{"formula": "triclinic Hg6S5Se", "sg": "P1", "xc": "evGW0@PBEsol", "theoretical band gap [eV]": 2.12}
{"formula": "SrPdCu2", "sg": "R-3m", "xc": "r²SCAN+SOC", "remark": "doubtful: it includes the strain energy of another functional's geometry", "formation energy [eV per atom]": -0.25}
{"formula": "tetragonal Cu3RuTi4", "sg": "P4mm", "xc": "vdW-DF-cx", "remark": "doubtful: it includes the strain energy of another functional's geometry", "formation energy [eV per atom]": -0.15}
{"formula": "rhombohedral AlBiCd2O6", "sg": "R3", "case": "lattice fixed to that of Mg2AlBiO6", "xc": "r²SCAN0", "theoretical smallest direct gap [eV]": 3.733}
{"formula": "Rh3Sn", "sg": "I4/mmm", "xc": "DFT (PBEsol)", "formation energy [eV per atom]": -0.26}
{"formula": "cubic C5Sn3", "sg": "P-43m", "xc": "DFT (PBEsol)", "remark": "without LO-TO splitting", "highest zone-center phonon [cm⁻¹]": 677}
{"formula": "trigonal InS3Sn", "sg": "P-31m", "xc": "rVV10", "shear modulus (Hill average) [GPa]": 9.45, "Young's modulus (Hill average) [GPa]": 25.79, "elastic constant C11 [GPa]": 90.85, "elastic constant C12 [GPa]": 32.50, "elastic constant C13 [GPa]": 12.14, "elastic constant C33 [GPa]": 33.72}
{"formula": "tetragonal Ag2CdZn", "sg": "I-4m2", "case": "lattice fixed to that of Ag2ZnIn", "xc": "DFT (PBEsol)", "remark": "doubtful", "resistivity times mean free path, ρλ (along c) [10⁻¹⁶ Ω m²]": 9.086}